First-principles data

PBEsol run on Cs₃LaLu₂S₆ in Cm, No. 8 finished: ΔEf = -1.9 eV atom⁻¹